| compound | space group | method | spectral extent of optical hyperbolicity [eV] | average interband ε₂ between 800 and 2500 nm |
|---|---|---|---|---|
| Y5Pd4Cu | #123 | r²SCAN | 0.00 | 13 |